DFT results

When RhCuSe4 (P2/m) is calculated with AM05, the N(E) within ~0.4 eV of E_F is 0.288 states/eV per atom.

We ran WC on La2Pt3GaSi4 (C222) and found that its N(E) within ~0.4 eV of E_F is 0.335 states/eV per atom.

We ran HSE06 on the (010) surface of Sr2GeNAs (P21/m) (5.9 Å film) and found that its valence band maximum below the vacuum level is 3.2 eV.

We ran r2SCAN on a (001) slab of bct Sn (I4/mmm) (11.8 Å film) and found that its surface energy is 0.3 J/m². Experiment gives Sn (I41/amd) a mean surface energy of 0.68 J/m² (at the melting point).

When the (010) surface of Mg2CdZnS4 (Cm) (9.9 Å film) is calculated with r2SCAN, the surface energy is 0.5 J/m².

When a (101) slab of U3Si (I4/mcm) (7.3 Å film) is calculated with r2SCAN, the surface energy is 1.8 J/m².

When HfTiNb2Co2Si4 (Cm) is calculated with HSE06, the formation energy per atom is -0.7 eV per atom.

When a two-dimensional structure of BiSbSeTe2 (Cm) (2 layers) is calculated with rVV10, the energy of cleavage is 0.4 J/m².

We ran r2SCAN on a (001) slab of RbNaMgO2 (C2/c) (6.9 Å film) and found that its valence band maximum below the vacuum level is 3.8 eV.

When Hf4FeNiAs2 (Pm) is calculated with LDA, the N(E) within ~0.4 eV of E_F is 0.721 states/eV per atom.

When NiTe (I4/m) is calculated with PET-OMat-S (machine-learned potential), the formation energy per atom is -0.2 eV per atom. Experimentally, NiTe (NiAs type, P63/mmc) has a formation enthalpy of -8.52 kcal/mol (298 K).

We ran PBEsol on the neutral krypton interstitial (Kr(i)) in RbAu3Si (R3) (35-atom cell, from the pure elements) and found that its E_form is 2.8 eV.